At the LAK on r2SCAN geometries level, an In atom (bonded to 5 O; 2.62 Å from the defect) at interstitial H (charge +1; as a hydroxyl; nearest metals Ga at 2.4 Å, In at 2.6 Å, Zn at 2.8 Å, Ga at 3.2 Å and Zn at 3.3 Å) in amorphous InGaZnO4 with a low mass density of 4.75 g cm⁻³ (remark: such values missed their lab check, which had only other elements; a learned potential made the glass) shows a quadrupole coupling C_Q of ¹¹⁵In of 196 MHz.
At the r2SCAN-D4//ωB97X-D3(BJ) level, dissociative electron attachment to gas-phase CoHF2 yielding CoF2⁻ + H (remark: not checked against measurements) shows a thermochemical threshold energy at 0 K of -0.36 eV.
According to RPBE on r2SCAN+rVV10 geometries, Fe single atom on defective free-standing 1H-WS2 monolayer with one missing W atom (remark: the same calculation in r2SCAN+rVV10 missed its lab check) has a binding energy (at its deepest site, against the free atom, positive if bound) of 7.44 eV and an energy relative to an adatom on the pristine sheet (at its deepest site) of -6.23 eV.
According to CCSD(T) with measured sublimation enthalpies, the reaction Rh(EtCp)(chd)(g) + 9/4 (CH3)3CNH2(g) → Rh(s) + 79/8 C2H4(g) + 9/4 HCN(g) (chd: 1,3-cyclohexadiene) has a reaction enthalpy at 298 K of 9.36 eV.
At the rev-vdW-DF2 level, SiI3OC(CH3)(CHC(CH3)(O))* → acac* + SiI3* on the Si-terminated (011) surface of MnP-type RhSi (b < a < c) (acac: acetylacetonate) (remark: this method missed its lab check; a lower, chelated state may have been missed; only an estimate, as no saddle converged; a reactant or product has no intact minimum; further bonds break past the saddle) shows an activation barrier from the adsorbed reactant of 0.65 eV.
At the transition-state theory on optB88-vdW//r2SCAN+rVV10 level, the reaction O-[C3H9Si]* + SiH2(NEt2)2 → O-SiH2(NEt2)* + [C3H9Si]NEt2 (SiH2(NEt2)2 = bis(diethylamino)silane) at a full inhibitor layer of (dimethylamino)trimethylsilane (bound by SiMe3(NMe2) + H* → SiC3H9* + C2H7N; 2.8 per nm²) on amorphous SiO2 with 4.1 OH/nm² (10 Pa gas pressure, 1.45 nm² cell) (remark: not checked against measurements; a higher saddle may lie on the way; an unconfirmed saddle; one patch of a glass that a learned potential made; the by-product is still bonded; the slab has a lower form; with estimated vibrations) shows a log10 of the net rate per site in s⁻¹, ignoring competing reactions (250 °C) of -16.5.
According to HSE06, Y on Hf's site in monoclinic HfO2 (P21/c) (charge +1, spin 1, about C1 symmetry, nucleus: O with 2 Hf at 2.04 to 2.25 Å and 1 Y at 2.27 Å, 2.81 Å from the atom with the most spin) (remark: a lower, rearranged state exists) has a net p spin on the atom (in its PAW sphere) of 0.437 electrons.
According to r2SCAN, an O atom (bonded to 2 In and 1 Ga; 3.61 Å from the defect) at an O vacancy (charge +2; the missing O was bonded to 2 In and 2 Ga; nearest metals Ga at 2.0 Å, In at 2.4 Å, In at 3.0 Å, Ga at 3.1 Å and In at 3.3 Å) in amorphous In-Ga-O with In:Ga = 1:5 (remark: not checked against measurements; a learned potential made the glass; includes a lasting rearrangement of the glass; without the cell's charged background, about 0.2 eV higher per unit of positive charge; with the core hole its sign may differ) has an initial-state O 1s binding-energy shift (relative to its element's mean in the defect-free film) of 0.05 eV and an initial-state O 1s binding-energy shift (relative to the same atom without the defect) of 0.34 eV.
At the r2SCAN level, a Zn atom (bonded to 4 O; 3.64 Å from the defect) at interstitial H (charge +1; as a hydroxyl; nearest metals Ga at 2.4 Å, Ga at 2.6 Å, In at 2.6 Å, Ga at 2.8 Å and Ga at 2.9 Å) in amorphous oxide with a metal composition of In:Ga:Zn = 1:4:1 (remark: not checked against measurements; a learned potential made the glass; includes a lasting rearrangement of the glass; without the cell's charged background, about 0.2 eV higher per unit of positive charge; with the core hole its sign may differ) shows an initial-state Zn 1s binding-energy shift (relative to its element's mean in the defect-free film) of -0.17 eV and an initial-state Zn 1s binding-energy shift (relative to the same atom without the defect) of 0.09 eV.
According to transition-state theory on rev-vdW-DF2//r2SCAN+rVV10, the reaction MoO2Cl2 → MoO2Cl2* (between the inhibitors) at a full inhibitor layer of acetylacetone (enol) (bound by Hacac → C5H7O2* + ½ H2; 3.4 per nm²), less one molecule per cell, on clean (100)-oriented TiN surface (10 Pa gas pressure, 1.78 nm² cell) (remark: not checked against measurements; from a constrained structure, not a true saddle; the adsorbed precursor is ionized, so this holds only at about one per cell; the top may be a constrained point on the way into the layer; with estimated vibrations) has a log10 of the net rate per site in s⁻¹, ignoring competing reactions (250 °C) of 3.8, a log10 of the net rate per site in s⁻¹, ignoring competing reactions (400 °C) of 3.0 and a log10 of the net rate per site in s⁻¹, ignoring competing reactions (550 °C) of 2.5.
According to HSE06, one added water molecule (whole or as two hydroxyls) in amorphous In-Zn oxide (In:Zn = 1:5) (remark: a learned potential made the glass; not checked against measurements, and a related check on crystals missed) has a standard deviation over sites beside voids of the energy as two hydroxyls less that as the whole molecule of 0.13 eV.
At the PBEsol level, the band of the O-H stretch of OH bonded to Ge (one mode per cell) at the reacting site after the step O-H* + Hf(NEtMe)4 → O-Hf(NEtMe)3* + HNEtMe on germanium (100)-(2×1) surface with one OH group and one hydrogen atom per dimer and the groups lined up on one side of the row (A_cell = 1.3 nm²) (remark: the product may have lower forms) shows a harmonic wavenumber of 3600 cm-1.
At the r2SCAN level, the Σ85 (760)[001] symmetric tilt grain boundary in fcc Ir (remark: not checked against measurements) shows a work of cleaving the perfect crystal on the boundary's planes of 6.44 J/m².
At the r2SCAN+rVV10 level, Gd-doped wurtzite GaN with Gd on 33.3% of cation sites (film orientation (0001), -3% biaxial strain, single quasi-random Ga32Gd16N48 supercell, mono-domain) (remark: not checked against measurements) shows an elastic constant C11 of 222 GPa, an elastic constant C12 of 124 GPa, an elastic constant C13 of 123 GPa, an elastic constant C33 of 272 GPa and an elastic constant C44 of 35 GPa.
According to RPBE//r2SCAN+rVV10, the reaction BH3(g) + H* → BH2* + H2(g) (exchange with a surface group; the two bonds swap partners) at a surface Si atom on H-covered Si(001)-2×1, with one C atom just under the site (2.36 nm² cell) (remark: not checked against measurements) has a reaction energy (from the separated reactants to the separated products) of 0.00 eV, a reaction energy (from the separated reactants to the adsorbed products, before desorption) of 0.00 eV and a desorption energy of the gaseous product of 0.00 eV.
According to r2SCAN+rVV10//rev-vdW-DF2, the reaction Ru(acac)3(g) + 3 CH3OH(g) → Ru(s) + 15/2 CH3CHO(g) + 3/2 CH2CO(g) (acac: acetylacetonate) (remark: this method missed its lab check, putting depositions too far uphill) has an electronic reaction energy of 5.21 eV, a reaction free energy with each gas at 1 bar (200 °C) of 0.17 eV, a reaction free energy with each gas at 1 bar (300 °C) of -0.74 eV and a reaction free energy with each gas at 1 bar (400 °C) of -1.63 eV.
At the CCSD(T)//ωB97X-D3(BJ) level, the gas-phase dissociative electron attachment e⁻ + GeMe(OMe) → GeMe⁻ + OCH3 (remark: not checked against measurements) shows a thermochemical threshold energy at 0 K of 3.12 eV.
According to r2SCAN+rVV10 on rescaled rev-vdW-DF2 geometries, In in place of one Mo atom 0.7 Å below the stepped Mo(321) surface (remark: the same calculation in rev-vdW-DF2 missed its lab check on pure metals; run without spin, though it may be magnetic) has a substitution energy (In taken from gaseous InH3 minus 3/2 H2, Mo returned to solid Mo) of -3.18 eV and a segregation energy (from the like site 4.0 Å deep, negative if this site is favored) of -2.02 eV.
According to r2SCAN+rVV10, polar orthorhombic (Pca21) Hf0.5Zr0.5O2 with C on 3.12% of the cation sites (cell and ions relaxed to zero stress, single Zr16Hf15CO64 SQS cell) (remark: not checked against measurements) has a lattice constant a of 5.250 Å, a lattice constant b of 5.045 Å and a lattice constant c of 5.067 Å.
At the ωB97M-V//ωB97X-D3(BJ) level, gaseous WCp (name: (cyclopentadienyl)tungsten) (remark: not checked against measurements; a ground state's spin is unsure; a structure keeps a stray imaginary mode; the ion may have a lower form) shows an adiabatic ionization energy of 6.20 eV.
At the transition-state theory on r2SCAN+rVV10 level, (cyclopentadienyl)tris(dimethylamido)hafnium adsorbed on a full inhibitor layer of 1-hexyne (bound by BuCCH → C6H9* + ½ H2; 5.4 per nm²) on bare (110) face of tungsten (slab cell with a surface area of 1.48 nm²) (remark: not checked against measurements; with estimated vibrations) shows a log10 of the rate constant of molecular desorption in s⁻¹ (150 °C) of 12.8.
According to r2SCAN, Cu interstitial in a-SiOCN with 11% H (0 charge state, average over supercells) (remark: the glass is a bond-switching model) has a Bader charge of Cu (at the start of migration) of 0.26 e, a net spin moment (at the start of migration) of 1 μB, a distance from Cu to its nearest atom (at the start of migration) of 1.96 Å and a strain energy of the glass (at the start of migration) of 2.35 eV.
At the r2SCAN+rVV10 level, Si:ZrO2, tetragonal P42/nmc, 3.12% cation-site substitution with 3.12% O-site vacancies that are not charge-compensated (cell and ions relaxed to zero stress, single Zr31SiO62 SQS cell) shows a mean Bader charge of Si of 3.30 e, a mean Bader charge of Zr of 2.62 e and a mean Bader charge of O of -1.36 e.
According to HSE06, a Si–N defect pair (Si_Al–N_i) in wurtzite aluminium nitride (most stable configuration of each charge state) (remark: the pair may not be bound; not checked against measurements) has a lowest principal value of the elastic dipole (positive if it expands the crystal) (charge +2, Fermi level at the valence band top) of 2.0 eV, a middle principal value of the elastic dipole (positive if it expands the crystal) (charge +2, Fermi level at the valence band top) of 11.3 eV and a highest principal value of the elastic dipole (positive if it expands the crystal) (charge +2, Fermi level at the valence band top) of 21.5 eV.
At the transition-state theory on HSE06-D3(BJ)//r2SCAN+rVV10 level, the reaction O-H* + Ru(EtCp)(NC4H4) → O-Ru(NC4H4)* + EtCpH (Ru(EtCp)(NC4H4) = (ethylcyclopentadienyl)(pyrrolyl)ruthenium) on amorphous Al2O3 with 7.2 OH/nm² (10 Pa gas pressure, 1.11 nm² cell) (remark: r2SCAN+rVV10 missed its lab check on sticking probabilities; a lower path may exist; one patch of a glass that a learned potential made; the slab has a lower form; with estimated vibrations) shows a log10 of the rate constant of the reaction from the adsorbed state in s⁻¹ (250 °C) of -13.8.
According to ωB97M-V/SMD//B3LYP-D4 with 12 explicit outer waters, H2CO3 in aqueous solution (singlet, protonated at O ×2; ligand, in any protonation state: carbonate) has a mean total intrinsic atomic orbital charge on the outer waters of 0.16 e.
At the ωB97M-V/SMD//B3LYP-D4 level, the aqueous cleavage of the Si-O bond of SiH3-OH by F⁻ (3 further explicit waters, etchant at 1 mol/L, associative path) (remark: this method missed its lab check; no saddle was found, so a constrained structure stands in for it) shows a Gibbs energy of the second transition state relative to the separated reactants (Si-O breaks and H transfer, 25 °C) of 82.8 kJ/mol.
At the DD-RSH-CAM level, Cd on Zn's site in wurtzite ZnO (P63mc) (remark: a charge may not be stable; the host's gap may be too wide) shows a transition level above valence band (+2/0) of 0.02 eV and a transition level below conduction band (+2/0) of 3.93 eV.
According to r2SCAN, wurtzite AlN with Ge on 6.25% of the cation sites and compensating vacancies on 2.08% of the cation sites (stress-free, one quasi-random Al44Ge3N48 cell, lowest unconstrained path found for polarization reversal in 48 formula units) (remark: not checked against measurements) has a switching barrier of 77.8 meV per formula unit.
At the r2SCAN level, the asymmetric 45.0° grain boundary (4 -4 1)/(-1 -14 10) (Σ99) in fluorite CoSi2 shows an excess volume per area of 0.15 Å, a shortest Si-Si distance of 2.32 Å, a shortest Si-Co distance of 2.15 Å and a shortest Co-Co distance of 2.42 Å.
At the HISS level, a vacancy of N in β-Si3N4 (P63/m) (on the N site with 3 Si neighbours at a mean 1.74 Å, net spin 0 μB at charge -1 and 1 μB at charge -2, in a metastable form at charge -2) (remark: this method missed its lab check) shows a transition level above valence band (-1/-2) of 5.70 eV and a transition level below conduction band (-1/-2) of 0.93 eV.
At the r2SCAN+rVV10 level, AlN (wurtzite), B content 8.33% and Lu content 8.33% of cation sites (cell and ions relaxed to zero stress, single Al40B4Lu4N48 SQS cell) shows a mean Bader charge of Al of 2.50 e, a mean Bader charge of B of 2.19 e, a mean Bader charge of Lu of 1.91 e and a mean Bader charge of N of -2.42 e.